Simulation summary

MgZnO2 in Pmc21, substitutional silicon impurity at the oxygen site (SiO), ordered alloy, 2a site coordinated by 2 Mg and 2 Zn at an average distance of 1.98 Å / DD-RSH-CAM (remark: this charge state isn't settled) / nearest-neighbor Si-O distance (charge state +3) 1.66 angstrom / displacement of Si from the lattice site in charge state +3 2.12 angstrom / nearest-neighbor Si-O distance (charge state +2) 1.68 angstrom / displacement of Si from the lattice site in charge state +2 2.19 angstrom / nearest-neighbor Si-O distance (charge state 0) 1.69 angstrom / displacement of Si from the lattice site in charge state 0 2.22 angstrom
distorted-rutile NbO2 in I41/a, interstitial silicon (Si_{i}) / DD-RSH-CAM (remark: this charge state isn't settled) / nearest-neighbor Si-O distance (charge state +4) 1.67 angstrom